{"compound": "MoN", "space_group": "P63/mmc", "system": "+1.5% biaxial strain in the (0001) plane", "method": "r²SCAN", "density of states within about 0.2 eV of the Fermi level [states/eV per atom]": 0.385}
{"compound": "Ti4CrBi2", "space_group": "I4/mcm", "method": "GGA-PBE", "largest spin moment on one atom [μB]": 0.000}
{"compound": "NaLiPd6", "space_group": "C2/m", "system": "(001) biaxial strain, ε = -1%", "method": "r²SCAN", "volume [Å³/atom]": 14.9}
{"compound": "magnesia", "space_group": "P6_3/mmc", "method": "mBJ", "calculated smallest direct gap [eV]": 4.977, "measured": "MgO (rocksalt, Fm-3m): band gap 7.77 eV (300 K)"}